compound, space group, case, functional, remark, "shortest K–N separation, defect charge -2 [Å]", off-centre displacement of the K atom at charge -2 [Å]
Al₇BN₈, Cm, "K incorporated on the Al sublattice (KAl), ordered alloy, Wyckoff position 4b, coordinated by 4 N at an average distance of 1.90 Å", DFT (r2SCAN), this charge state isn't settled, 2.34, 0.30